DFT-r2SCAN predicts that the (100) surface of Mg4Rh3Cu (I4/mmm) (6.6 Å film) has a surface energy γ of 1.59 J m-2.